CCSD(T)//PBE0-D3(BJ) gives the gas-phase reaction CH3C(CH3)C(CH3)CH3 → CH3C(CH3)CCH3 + CH3 (remark: not checked against measurements) a molar reaction enthalpy at 298 K of 400.4 kJ mol⁻¹.
PBE0-D3(BJ)//ωB97X-D3(BJ) predicts that the protolytic elimination of H2 from SiH2Cl2 + N2H4 to form SiHCl2NHNH2 in the gas phase has a ΔH of reaction at 298 K of -60.8 kJ mol⁻¹.
PBE0-D3(BJ)//ωB97X-D3(BJ) predicts that the gas-phase reaction WCl5 + Si(NH2)4 → W(NHSi(NH2)3)Cl4 + HCl (second reactant: a molecular model of an amino group; surface modeled: silicon nitride) (remark: not checked against measurements; the new group bends back onto the metal, which a surface may not allow; strong spin-orbit coupling is left out) has a ΔH of reaction at 298 K of -72.2 kJ mol⁻¹.
r²SCAN+rVV10//PBE0-D3(BJ) gives the gas-phase reaction cymene → cyclo[C(C(CH2)(CH3))CHCHC(CH3)CHCH] + H2 (cymene: p-cymene) (remark: not checked against measurements) a molar reaction enthalpy at 298 K of 115.1 kJ mol⁻¹.
r²SCAN+rVV10//PBE0-D3(BJ) predicts that the gas-phase reaction SiI(CH3)3 → SiI(CH3)2 + CH3 (remark: not checked against measurements) has a molar reaction enthalpy at 298 K of 350.9 kJ mol⁻¹.
PBE0-D3(BJ) predicts that the gas-phase reaction SbH2(NCO) → SbH + HNCO (remark: not checked against measurements) has an enthalpy change of the reaction at 298 K of 106.4 kJ mol⁻¹ and a reaction entropy at 298 K and 1 bar of 131 J/(mol K).
optB88-vdW//PBE0-D3(BJ) gives the gas-phase reaction PhEt → cyclo[C(CHCH3)CHCHCHCHCH] + H (PhEt: ethylbenzene) (remark: not checked against measurements) a molar reaction enthalpy at 298 K of 351.4 kJ mol⁻¹.
CCSD(T)//ωB97X-D3(BJ) gives the gas-phase ligand exchange TaF5 + AlH3 → TaHF4 + AlH2F (remark: not checked against measurements) a ΔH of reaction at 298 K of -19.1 kJ mol⁻¹.
r²SCAN-D4//PBE0-D3(BJ) gives the gas-phase reaction SbH2(SMe) → SbH + MeSH (remark: not checked against measurements) an enthalpy change of the reaction at 298 K of 131.9 kJ mol⁻¹.
r²SCAN-D4//ωB97X-D3(BJ) predicts that the reaction of Hf(CH3O)4 with Si2H6 to form Hf(CH3O)3(SiH3) and SiH3OCH3 in the gas phase (remark: not checked against measurements) has a ΔH of reaction at 298 K of 72.4 kJ mol⁻¹.
r²SCAN-D4//PBE0-D3(BJ) gives the gas-phase reaction B(NEt2)3 → B(NHEt)(NEt2)2 + C2H4 (remark: not checked against measurements) an enthalpy change of the reaction at 298 K of 76.4 kJ mol⁻¹.
RPBE//PBE0-D3(BJ) gives the gas-phase reaction Ru(C2H5)Cp(CO)2 → Ru(C2H5)(CO)2 + Cp (remark: not checked against measurements) a molar reaction enthalpy at 298 K of 300.8 kJ mol⁻¹.
optB88-vdW//PBE0-D3(BJ) gives the gas-phase reaction SiCl3CH3 → SiCl2CH2 + HCl a molar reaction enthalpy at 298 K of 325.0 kJ mol⁻¹.
CCSD(T)//PBE0-D3(BJ) gives the gas-phase reaction SiH3(SiMe3) → SiH2 + SiHMe3 an enthalpy change of the reaction at 298 K of 219.1 kJ mol⁻¹.
ωB97M(2)//PBE0-D3(BJ) gives the gas-phase reaction TiCp2Me2 + SiH4 → TiCp2HMe + SiH3Me (remark: not checked against measurements) an enthalpy change of the reaction at 298 K of -28.1 kJ mol⁻¹.
ωB97M(2)//PBE0-D3(BJ) predicts that the gas-phase reaction Al(iPr-amd)(C2H5)2 → Al(CH3CH(CH3)NC(CH3)NCHCH3)(C2H5)2 + CH3 (iPr-amd: N,N'-diisopropylacetamidinate) (remark: not checked against measurements) has a molar reaction enthalpy at 298 K of 332.0 kJ mol⁻¹.